Simulation summary

- ScInS$_3$ (Fddd), (311) slab: r2SCAN E$_{surf}$ 0.48 J m⁻²
- spinel trisilicon tetranitride, (210) slab: r2SCAN (remark: may be polar) E$_{surf}$ 3.27 J m⁻² [experiment: Si3N4 (phase not stated): mean surface energy 1.8 J/m² (powder, clean, not oxidised)]
- Ca$_3$MoO$_6$ (P2$_1$/c), (010) slab: r2SCAN E$_{surf}$ 1.04 J m⁻²
- tetragonal caesium azide, (102) slab: r2SCAN E$_{surf}$ 0.16 J m⁻²
- Li$_3$Mg$_8$Ag (C2/m), (11$\bar{1}$) slab: r2SCAN E$_{surf}$ 0.77 J m⁻²
- MgBeS$_2$ (I$\bar{4}$2d), (110) slab: r2SCAN E$_{surf}$ 0.64 J m⁻²
- Fe7Ge (Fm-3m), (331) surface: r2SCAN E$_{surf}$ 2.17 J m⁻²
- ordered PbZr$_{0.5}$Ti$_{0.5}$O$_3$ (P4mm), (001) slab: r2SCAN E$_{surf}$ 0.72 J m⁻²
- ordered KTa$_{0.75}$Nb$_{0.25}$O$_3$ (R$\bar{3}$m), (10$\bar{1}$4) slab: r2SCAN E$_{surf}$ 0.93 J m⁻²
- strontium trisulfide (SrS$_3$) (Aea2), (001) slab: r2SCAN+rVV10 (remark: may be polar) E$_{surf}$ 0.63 J m⁻²
- Mg$_2$ScSbO$_6$ (R3), (10$\bar{1}$7) slab: r2SCAN (remark: may be polar) E$_{surf}$ 1.80 J m⁻²
- ErNi2P2 (I4/mmm, No. 139), (116) facet, non-spin-polarized: r2SCAN E$_{surf}$ 1.31 J m⁻²
- ZrTi$_2$Sb (Cmcm), (101) slab: r2SCAN E$_{surf}$ 1.65 J m⁻²
- MgZr$_5$In$_3$ (P6$_3$/mcm), (11$\bar{2}$0) slab: r2SCAN E$_{surf}$ 1.60 J m⁻²
- Cu2ZnSiSe2S2 (C2), (210) surface: r2SCAN E$_{surf}$ 0.52 J m⁻²
- ordered Hf$_{0.75}$Zr$_{0.25}$N (P$\bar{6}$m2), (20$\bar{2}$1) slab: r2SCAN E$_{surf}$ 2.24 J m⁻²
- lanthanum gallium garnet (La$_3$Ga$_5$O$_{12}$) (Ia$\bar{3}$d), (110) slab: r2SCAN (remark: may be polar) E$_{surf}$ 1.56 J m⁻²
- Mg$_2$NiNb$_2$O$_8$ (C2/c), (100) slab: r2SCAN E$_{surf}$ 1.11 J m⁻²
- ordered Cs$_{0.5}$K$_{0.5}$ClO$_4$ (R$\bar{3}$m), (10$\bar{1}$7) slab: r2SCAN E$_{surf}$ 0.16 J m⁻²
- GeSb3Te6 (P21/m), (10-2) surface: r2SCAN+rVV10 E$_{surf}$ 0.18 J m⁻²
- zinc tin antimonide (ZnSnSb$_2$) (I$\bar{4}$2d), (101) slab: r2SCAN+rVV10 E$_{surf}$ 0.71 J m⁻²
- Sr5Mo2N7 (P-1), (10-1) surface: r2SCAN+rVV10 E$_{surf}$ 1.07 J m⁻²
- CaPd$_2$Si (Pnma), (011) slab: r2SCAN E$_{surf}$ 1.16 J m⁻²
- Na$_3$AlAs$_2$ (Ibam), (121) slab: r2SCAN E$_{surf}$ 0.41 J m⁻²
- hexagonal hafnium diboride, (10$\bar{1}$1) slab: r2SCAN E$_{surf}$ 3.05 J m⁻²
- ScFe3Si2 (P6/mmm), (21-30) surface: r2SCAN E$_{surf}$ 2.34 J m⁻²
- Y$_{12}$Ni$_6$Pb (Im$\bar{3}$), (301) slab: r2SCAN E$_{surf}$ 1.26 J m⁻²
- ordered ZnSnSb$_{0.5}$P$_{1.5}$ (P222$_1$), (001) slab: r2SCAN (remark: may be polar) E$_{surf}$ 0.84 J m⁻²
- BaCa$_2$MgSi$_2$O$_8$ (P$\bar{3}$), (01$\bar{1}$1) slab: r2SCAN+rVV10 E$_{surf}$ 1.31 J m⁻²
- Ru$_2$B$_3$ (P6$_3$/mmc), (11$\bar{2}$2) slab: r2SCAN E$_{surf}$ 2.97 J m⁻²
- GeS2 (Fdd2), (011) surface: r2SCAN E$_{surf}$ 0.23 J m⁻²
- Fe$_2$Ni (Cmcm), (111) slab: r2SCAN E$_{surf}$ 2.46 J m⁻²